Computed values

Σ9 (111)/(-1-15)[1-10] asymmetric tilt grain boundary in rock-salt TaC by DFT-r2SCAN (remark: not checked against measurements) -> interfacial work of separation 3.97 J/m2
(41-51) twin boundary in WC-type MoP by DFT-r2SCAN (remark: not checked against measurements) -> interfacial work of separation 2.98 J/m2
Σ87 (11 -7 2)[11-2] symmetric tilt grain boundary in bcc Mo by DFT-PBEsol (remark: not checked against measurements) -> interfacial work of separation 4.69 J/m2
fcc Ag Σ3 (111)[1-10] symmetric tilt grain boundary by RPBE (remark: not checked against measurements) -> interfacial work of separation 1.11 J/m2
(21-32) twin in hexagonal close-packed zirconium by DFT-PBEsol (remark: not checked against measurements) -> interfacial work of separation 3.18 J/m2
the (33-64) twin boundary in WC-type TaN by RPBE (remark: not checked against measurements; a lower structure may exist; the cut leaves faces that lie above the crystal's plain ones) -> interfacial work of separation 3.39 J/m2
Σ17 (223) twin boundary in B20 CoSi by DFT-PBEsol (remark: not checked against measurements; a lower structure may exist; may not be converged) -> interfacial work of separation 4.12 J/m2
the (102)[010] symmetric tilt grain boundary in rutile SnO2 by DFT-HSE06 (remark: not checked against measurements) -> interfacial work of separation 2.26 J/m2
Σ3 (111)[1-10] symmetric tilt grain boundary in L12 Al3Sc by RPBE (remark: not checked against measurements) -> interfacial work of separation 2.15 J/m2
(21-34) twin in hexagonal close-packed osmium by DFT-r2SCAN (remark: not checked against measurements) -> interfacial work of separation 5.66 J/m2
Σ65 (11 3 0)[001] symmetric tilt grain boundary in bcc W by RPBE (remark: not checked against measurements) -> interfacial work of separation 4.83 J/m2
Cu/C/Cu sandwich with fcc (111) leads and an C coverage of 3 atoms/nm², lower layer first, close-packed directions parallel, aligned electrodes by DFT-r2SCAN (remark: this method missed its lab check; an idealized interface) -> interface-stack work of separation, weakest plane 2.79 J/m2
hcp Ru(0001) / hcp Ru(0001) interface with 12.3 F atoms per nm² inserted, stack order bottom → top, close-packed rows ∥ by DFT-r2SCAN (remark: this method missed its lab check; an idealized interface) -> interface-stack work of separation, weakest plane 1.54 J/m2
the Mo-terminated A15 Mo3Al(001) / 2.7 O atoms per nm² / AlMo2-terminated A15 Mo3Al(001) junction, listed from the bottom up, close-packed rows parallel by DFT-PBEsol (remark: the same calculation in r2SCAN missed its lab check; an idealized interface) -> interface-stack work of separation, weakest plane 4.46 J/m2
the Σ33 (225)[1-10] symmetric tilt grain boundary in bcc Ta by DFT-PBEsol (remark: not checked against measurements; may depend on the cell's size) -> interfacial work of separation 4.94 J/m2
the Σ29 (423)[11-2] symmetric tilt grain boundary in CsCl-type RhAl by DFT-PBEsol (remark: not checked against measurements) -> interfacial work of separation 3.28 J/m2